{"compound": "BH2OC(CF3)(CHC(CF3)(O))(a) → BHOC(CF3)(CHC(CF3)(O))(a) + H(a) on rhodium(211)", "method": "harmonic transition-state theory on rev-vdW-DF2", "remark": "this method missed its lab check on barriers; a lower, chelated state may have been missed", "log10 of the forward rate constant in s⁻¹ at 200 °C": 11.6, "log10 of the forward rate constant in s⁻¹ at 300 °C": 11.9, "log10 of the forward rate constant in s⁻¹ at 400 °C": 12.2}
{"compound": "reaction Ru(EtCp)(dmpd)* → Ru(cyclo[C(CH2CH3)CCHCHCH])(dmpd)* + H* on Ru(10-15) precovered with 1.2 dmpd per nm²", "system": "1.69 nm² cell, dmpd: 2,4-dimethylpentadienyl", "method": "harmonic transition-state theory on rev-vdW-DF2", "remark": "this method missed its lab check on clean surfaces' barriers; may be too fast, as any rise to the separated fragments isn't counted", "log10 of the forward rate constant in s⁻¹ at 200 °C": 11.6, "log10 of the forward rate constant in s⁻¹ at 300 °C": 11.8, "log10 of the forward rate constant in s⁻¹ at 400 °C": 12.0, "common logarithm of the reaction probability per surface collision from the gas phase at 300 °C, layer blocking not included": 0.0}